Computed values

When a lone molybdenum adatom at a close-packed step on Mo(110) whose edge has indium in every second site is calculated with transition-state theory on PBEsol with r2SCAN+rVV10's prefactor (remark: the same calculation in r2SCAN+rVV10 missed its lab check on barriers; the adatom is metastable, as it's lower once it enters or rearranges the surface; the added element's arrangement is assumed), the rate per path of hopping along the step's foot (25 °C) is 0.0030 s⁻¹, the rate per path of hopping along the step's foot (100 °C) is 2.8 s⁻¹, the rate per path of hopping along the step's foot (250 °C) is 7000 s⁻¹ and the rate per path of hopping along the step's foot (400 °C) is 530000 s⁻¹.

We ran transition-state theory on r2SCAN+rVV10 on a single adatom of Mo at a step of type A (square microfacet) on Cu(111) (remark: this method missed its lab check on barriers; the adatom is metastable, as it's lower once it enters or rearranges the surface) and found that its rate per path of hopping along the step's foot (25 °C) is 2.1e+08 s⁻¹, its rate per path of hopping along the step's foot (100 °C) is 1.4e+09 s⁻¹, its rate per path of hopping along the step's foot (250 °C) is 1.2e+10 s⁻¹ and its rate per path of hopping along the step's foot (400 °C) is 3.9e+10 s⁻¹.

When a single Ru adatom at an A step (with a square microfacet), with Al in every third site of its edge, of Ru(0001) is calculated with transition-state theory on RPBE with PBEsol's prefactor (remark: the same calculation in r2SCAN+rVV10 missed its lab check on barriers; the added element's arrangement is assumed), the rate per path of hopping along the step's foot (25 °C) is 6.1e-10 s⁻¹, the rate per path of hopping along the step's foot (100 °C) is 1.6e-05 s⁻¹, the rate per path of hopping along the step's foot (250 °C) is 1.7 s⁻¹ and the rate per path of hopping along the step's foot (400 °C) is 1000 s⁻¹.

We ran transition-state theory on RPBE with PBEsol's prefactor on a single Ir adatom at an A-type step on Ir(111) with 50% Mn in the edge row, at every other site (remark: the same calculation in r2SCAN+rVV10 missed its lab check on barriers; the adatom is metastable, as it's lower once it enters or rearranges the surface; the added element's arrangement is assumed) and found that its rate per path of hopping along the step's foot (25 °C) is 7.1e-10 s⁻¹, its rate per path of hopping along the step's foot (100 °C) is 1.7e-05 s⁻¹, its rate per path of hopping along the step's foot (250 °C) is 1.7 s⁻¹ and its rate per path of hopping along the step's foot (400 °C) is 1000 s⁻¹.